DFT results

* OH-terminated amorphous SiO2 (4.1 OH nm⁻²), reaction [C4H9O3P]H* + MoO2Cl2 → [C4H9O3P]MoO2Cl* + HCl at a full inhibitor layer of butylphosphonic acid (bound by BuPO3H2 + OH* → PC4H10O3* + H2O; 3.4 per nm²), 1.45 nm² supercell, gas pressure 10 Pa: transition-state theory on HSE06-D3(BJ)//r2SCAN+rVV10 (remark: not checked against measurements; a chelated product may be lower; one patch of a glass that a learned potential made; the slab has a lower form; with estimated vibrations) log10 of the site-normalized net reaction rate in s⁻¹ at 250 °C, with competing channels neglected 2.8, log10 of the site-normalized net reaction rate in s⁻¹ at 400 °C, with competing channels neglected 2.1, log10 of the site-normalized net reaction rate in s⁻¹ at 550 °C, with competing channels neglected 1.7